{"compound": "HoAl3", "space_group": "Pm-3m", "system": "face: (0 0 1), rich: Al", "method": "DFT (r2SCAN)", "γ_(001) (most stable termination, Al-rich limit) [J/m2]": 1.26, "Φ of the (001) surface (lowest-energy termination, Al-rich limit) [eV]": 3.30}